PBE0 gives Ag2NaPS4 (I-42m) a calculated largest gap near E_F of 3.446 eV and a calculated energy gap between occupied and unoccupied states of 3.446 eV.
HSE06 gives phosphorus at the silicon position (P_Si) in Ga2SiTe (I-42d) (1 in 8) a calculated largest gap near E_F of 1.251 eV and a calculated energy gap between occupied and unoccupied states of 0.000 eV.
PBEsol predicts that the neutral magnesium vacancy (V_Mg) (6-fold site) in Ge3Mg2O8 (P63mc) (26-atom cell) has a calculated largest gap near E_F of 2.611 eV and a calculated energy gap between occupied and unoccupied states of 0.000 eV.
HSE06 predicts that a neutral Sr vacancy (8-fold site) in Sr4Hf3TiO12 (P-1) (40-atom cell) (remark: doubtful: a hybrid seldom loses a moment, so this one has probably kept a false state from its start) has a calculated largest gap near E_F of 2.975 eV, a calculated energy gap between occupied and unoccupied states of 0.350 eV, a net spin magnetisation per cell of 0.000 μ_B and a maximum local spin moment of 0.567 μ_B.